With rev-vdW-DF2, we obtain for the reaction Mo((CH3)3CN)2(N(CH3)2)2(g) + 4 SiH3Cl(g) → MoSi2(s) + (CH3)3CNH2(g) + CH3C(CH2)CH3(g) + 2 CH3NCH2(g) + 2 SiCl2(g) + 13/2 H2(g) + 1/2 N2(g) (remark: this method missed its lab check, putting depositions too far uphill) an electronic reaction energy of 3.24 eV, a reaction free energy with each gas at 1 bar (200 °C) of -2.42 eV, a reaction free energy with each gas at 1 bar (300 °C) of -3.46 eV and a reaction free energy with each gas at 1 bar (400 °C) of -4.52 eV.